DFT results

We ran PBEsol on TlLi₂AsSeS₃ [Cm] (remark: doubtful) and found that its direction-averaged optical dielectric constant is 7.470 and its long-wavelength refractive index n∞ averaged over polarisation directions is 2.733.
When the (11-20) surface of RhAl3 [P63/mmc] (8.5 Å film) is calculated with HISS, the work function φ is 4.6 eV.
When a neutral Ru antisite on the Ir site in IrRuO₄ [Cmmm] (24-atom host supercell) is calculated with r2SCAN, the DOS near EF (about ±0.4 eV) is 0.471 states/eV per atom.
When Ag₂Ta₅Hf [P4̄m2] is calculated with HSE06 (remark: doubtful: it includes the strain energy of another functional's geometry), the mixing enthalpy with respect to Pm3̄n Ta₃Ag and Pm3̄n Hf₃Ag is -8.483 meV/atom.
We ran HSEsol on the (010) face of Nb₂Ti₂CN₃ [C2/m] (t_film = 6.1 Å) and found that its DOS near EF (about ±0.2 eV) is 0.295 states/eV per atom.
We ran r2SCAN on AlGa₆As₇ [I4̄m2] and found that its unit-cell edge length a is 4.012 angstrom and its c-axis lattice parameter is 39.60 angstrom.
We ran LDA on the (101) face of CuAg₄ [P4/mmm] (t_film = 8.4 Å) and found that its work function φ is 4.7 eV.
We ran HSEsol on TaZrC [P2/m] and found that its DOS near EF (about ±0.4 eV) is 0.454 states/eV per atom and its mixing enthalpy with respect to P3̄m1 Zr₂C and P3̄m1 Ta₂C is 47.25 meV/atom.
We ran PBEsol on a neutral Y antisite on the Pd site (site 1 of 3) in Ga₃Pd₄Y₂Ge [P4̄m2] (pure-element reservoirs, 30-atom supercell) and found that its E_f is 1.4 eV.
We ran PBEsol on CuPt-ordered In₀.₅Ga₀.₅Sb and found that its DOS near EF (about ±0.4 eV) is 0.058 states/eV per atom.
We ran r2SCAN+rVV10 on SiTe [C2] and found that its calculated lowest direct bandgap is 0.707 eV.
When Ni₄MgO₈ [R3̄m] is calculated with WC (remark: doubtful: the moment doesn't fit the electron count, so bands are partly filled on this k-mesh), the maximum site-projected spin moment is 1.525 Bohr magnetons.
We ran optPBE-vdW on a Cd-for-Zn substitution in Zn₂AuMg₃ [P4/mmm] (1 out of 8) and found that its DOS near EF (about ±0.4 eV) is 0.312 states/eV per atom.
When the (101̄0) face of Zn₂Ni₂Ge [P3̄m1] (t_film = 6.8 Å) is calculated with PBEsol, the work function φ is 4.5 eV.
When Se substituting for Cl (2-fold site) in TaOCl2Br [C2/m] (1 in 12) is calculated with MACE-MPA-0+D3(BJ) (machine-learned potential), the substitution energy is 1.6 eV.
We ran HSE06 on an Al-for-Si substitution (4-fold site) in Au₄MgBa₂Si₃ [P4̄m2] (1 out of 12) (remark: doubtful: it includes the strain energy of another functional's geometry) and found that its substitution energy is -0.4 eV.
When Zr₇As₄ [P1̄] is calculated with LDA, the DOS near EF (about ±0.4 eV) is 0.715 states/eV per atom.
When the (001) surface of Nb5In2 [C2/m] (14.7 Å film) is calculated with HSE06 (remark: doubtful: it includes the strain energy of another functional's geometry), the surface energy σ is 2.2 J/m^2.
When CaSrSb₂O₂Se₃ [Cm] is calculated with r2SCAN, the strong optical absorption onset E_onset at 10 μm⁻¹ is 1.612 eV, the 589 nm reflectivity is 42.92 %, the real refractive index (589 nm) is 4.144, the optical constant k at λ = 589 nm is 1.606, the real refractive index (193 nm) is 1.743 and the optical constant k at λ = 193 nm is 1.391.
When a P-for-O substitution (site 3 of 3) in Cr₃NaO₈ [C2/m] (1 out of 24) is calculated with HSE06, the calculated largest spacing between adjacent energy levels near the Fermi level is 1.815 eV, the calculated energy gap between occupied and unoccupied states is 1.815 eV, the cell spin magnetic moment is 10 Bohr magnetons and the maximum site-projected spin moment is 2.582 Bohr magnetons.
We ran HSE06+D3(BJ) on SnHfTe₄ [Cmc2₁] and found that its calculated largest spacing between adjacent energy levels near the Fermi level is 0.430 eV and its calculated energy gap between occupied and unoccupied states is 0.430 eV.
When a Sn-for-In substitution in InTe [Fm3̄m] (1 out of 16) is calculated with PBEsol, the DOS near EF (about ±0.4 eV) is 0.433 states/eV per atom.
When In₂Ir₂Sr [I4/mmm] is calculated with PBEsol, the bulk modulus is 109 GPa.
When V substituting for In in TiAl3-type Pd3In [I4/mmm] (1 in 8) is calculated with MACE-MPA-0 (machine-learned potential), the substitution energy is 1.0 eV.
When a neutral P vacancy (site 5 of 7) in InGaAl5P7 [R3m] (42-atom cell) is calculated with HSE06 (remark: doubtful: the run may have ended in a false, metastable or unconverged electronic or spin state), the calculated largest spacing between adjacent energy levels near the Fermi level is 0.414 eV, the calculated energy gap between occupied and unoccupied states is 0.000 eV, the cell spin magnetic moment is 0.500 Bohr magnetons and the maximum site-projected spin moment is 0.049 Bohr magnetons.
When the (112̄0) face of RuFrF₆ [R3̄m] (t_film = 4.1 Å) is calculated with HISS, the total magnetic moment per atom is 0.4 μ_B/atom.
When a Br-for-S substitution (site 2 of 3) in Sn₃Ba₂S₈ [C2/m] (1 out of 16) is calculated with LDA, the calculated largest spacing between adjacent energy levels near the Fermi level is 0.702 eV and the calculated energy gap between occupied and unoccupied states is 0.000 eV.
When a (100)-cut slab of Mo₂V₅ (roughly 9 Å in thickness, a {332} face of the cubic parent, outermost vanadium substituted with chromium) is calculated with HSE06, the work function φ is 4.1 eV.
When the (010) face of CrAgSrTe₃ [P2₁/m] (t_film = 8.4 Å) is calculated with HSEsol, the valence band maximum below the vacuum level is 5.0 eV.
When ZnW₂Ti₃ [P4/mmm] is calculated with r2SCAN, the unit-cell edge length a is 3.200 angstrom, the c-axis lattice parameter is 9.280 angstrom, the mass density is 10.08 g cm⁻³, the mean nearest-neighbour (NN) spacing is 2.714 angstrom and the minimum interatomic distance is 2.687 angstrom.
We ran BEEF-vdW on Zr₄Hf₂CN₅ [Pmmm] and found that its DOS near EF (about ±0.4 eV) is 0.315 states/eV per atom.
We ran PET-OMat-S (machine-learned potential) on BiZr₂Y₂Sb [Cmcm] and found that its transverse acoustic velocity vT in polycrystalline form is 2.247 km/s and its Debye temperature ΘD from the average sound velocity is 251.8 K.